Calculated properties

Crystal; Symmetry; Case; Theory; Remark; Energy of substitution [eV]
BaMgZn2Ga2; P-3m1, #164; substitutional lithium impurity at the zinc site (Li_Zn), 1 in 18; SevenNet-0 (machine-learned potential); -; -0.03
MgCd2Te3; Cc, #9; substitutional lead impurity at the cadmium site (Pb_Cd) (site 2 of 2), 1 in 12; LDA; doubtful: it includes the strain energy of another functional's geometry; 0.85
Nb2AsP; C2, #5; substitutional carbon impurity at the phosphorus site (C_P) (site 2 of 2), 1 in 9; SG4; doubtful: it includes the strain energy of another functional's geometry; 2.93
Ba4Ta2O9; P63/m; H substituting for O (5-fold site), 1 in 18; r2SCAN; -; 5.49
alpha-Ti3AlC2; -; substitutional platinum impurity at the aluminum site (Pt_Al), 1 in 8; optB88-vdW; doubtful: it includes the strain energy of another functional's geometry; -0.38
Cd2AlBiO6; R3, #146; substitutional silver impurity at the cadmium site (Ag_Cd) (site 2 of 2), 1 in 8; r2SCAN; -; 3.26
YSi2; P6/mmm, #191; substitutional platinum impurity at the silicon site (Pt_Si), 1 in 16; r2SCAN; -; -3.67
Nb3Ru4In; R-3m, #166; substitutional zirconium impurity at the niobium site (Zr_Nb) (8-fold site), 1 in 12; MS1; doubtful: it includes the strain energy of another functional's geometry; -0.90
TiIrRhIn; I-4m2, #119; substitutional tin impurity at the indium site (Sn_In), 1 in 8; HSE06; -; -0.25
YAP (YAlO3); -; substitutional lead impurity at the yttrium site (Pb_Y), 1 in 8; r2SCAN; -; 8.13
TiMoC; R3m, #160; substitutional sulfur impurity at the carbon site (S_C) (site 2 of 2), 1 in 8; HSE06; -; 0.77
HfNb4MoN6; R3; Bi substituting for Hf, 1 in 4; PBEsol; -; 7.83
TaMoS3Se; P3m1, #156; substitutional antimony impurity at the selenium site (Sb_Se) (next to 3 Ta), 1 in 6; r2SCAN+D3(BJ); -; 2.11
Cu2FeGeSe4; Fmm2, #42; substitutional gallium impurity at the germanium site (Ga_Ge), 1 in 4; PBEsol; -; -0.77
CaSi2O5; P-1; Ga substituting for Si (site 5 of 5), 1 in 8; SCAN+rVV10; doubtful: it includes the strain energy of another functional's geometry; 5.27
Ba2ScBiO6; R-3; N substituting for O, 1 in 18; r2SCAN; -; 5.14